First-principles data

the gas-phase dissociative electron attachment e⁻ + HCOOMe → OCH3⁻ + HCO, parent molecule: methyl formate | PBE0-D3(BJ)//ωB97X-D3(BJ) (remark: not checked against measurements) | minimum energy thermochemically required for the reaction at 0 K: 2.77 eV
Ru(cyclo[CCHCHCHCHCH])(chd)* dissociation on Ru(0001) (forming Ru(chd)* + cyclo[CCHCHCHCHCH]*), chd: 1,3-cyclohexadiene | harmonic transition-state theory on RPBE//rev-vdW-DF2 | log10(k_1/s⁻¹), forward step, T = 200 °C: 8.3 | log10(k_1/s⁻¹), forward step, T = 300 °C: 9.2 | log10(k_1/s⁻¹), forward step, T = 400 °C: 9.8 | log10(k_rev/s⁻¹) at 300 °C, per site at unit coverages: 9.8
the reaction CH3N(CH2)CH2C(CH2)O* + O* → CH2N(CH2)CH2C(CH2)O* + OH* on Cu(111) | rev-vdW-DF2 (remark: this method missed its lab check) | E_act vs. separately adsorbed reactants: 0.66 eV
bare (-111) surface of monoclinic HfO2, F atom (bonded to W, and to Hf of the surface; one of 2 alike) of intact adsorbed WF6, adsorbed at an areal density of 0.76/nm² | r2SCAN on r2SCAN+rVV10 geometries (remark: at best metastable, as a reacted form is lower) | atoms-in-molecules (AIM) charge on F in the ground state: -0.73 e | Bader atomic charge q(F) in the core-hole final state, hole charge counted: -0.02 e | gain in QTAIM electron population of the adsorbate due to the core hole (exaggerates the charge transfer): 0.19 | range of initial-state F 1s core-level shifts among like atoms (max − min): 0.10 eV
HF-aided breaking of the Si-Si bond by H2O under aqueous conditions in silicon modeled as the cluster Si(SiH3)2(OH)-SiH3, 3 additional explicit H₂O, etchant at 1 mol L⁻¹, associative reaction path | ωB97M-V/C-PCM//B3LYP-D4 (remark: this method missed its lab check) | G_rel of the reactant complex (RC) at 25 °C, with the infinitely separated reactants set to zero: 23.7 kJ mol⁻¹ | free energy of TS1 (Si–O formation with H transfer) relative to the isolated reactants at 25 °C: 119.1 kJ mol⁻¹ | ΔG of the adduct intermediate with respect to the separate reactants at 25 °C: 110.9 kJ mol⁻¹ | G_rel of TS2 (Si–Si scission + 2 H transfers, 25 °C, zero at isolated reactants): 140.1 kJ mol⁻¹ | product-complex free energy at 25 °C, referenced to the free reactants: -58.4 kJ mol⁻¹
RhCp(CO)2 adsorbed on Rh(111) precovered with 5.1 H per nm², 1.57 nm² cell | r2SCAN+rVV10//rev-vdW-DF2 (remark: the same calculation in rev-vdW-DF2 missed its lab check on clean surfaces; the slab's lower magnetic state isn't used) | binding energy to the surface (negative if bound): -3.62 eV
pseudomorphic Mg overlayer on bare TiN(111)-Ti | RPBE (remark: the same calculation in r2SCAN+rVV10 missed its lab check on wetting; the slab's magnetism may be an artefact) | layer 1 addition energy per atom, relative to the equilibrium bulk metal (negative: wets): -0.51 eV | energy per atom to add ML 2, referenced to strain-free bulk metal: -0.02 eV | energy per atom to add ML 3, referenced to strain-free bulk metal: 0.04 eV | difference in surface energy between the 1 ML-covered and clean substrate, film atoms referenced to the bulk metal: -1.05 J m⁻² | mean adatom binding energy in the first ML, gas-phase atom reference (positive = bound): 1.84 eV
β-Si3N4, silicon self-interstitial, charge -1, spin 1/2, about Cs symmetry, nucleus: Si with 4 N at 1.72 to 1.80 Å, 2.84 Å from the atom with the most spin, mean of 2 alike | HSE (remark: the isotropic part lacks core polarization) | Fermi-contact hyperfine coupling a for silicon-29: -6.65 MHz | ²⁹Si anisotropic hyperfine parameter b (with A∥ = a + 2b): -0.43 MHz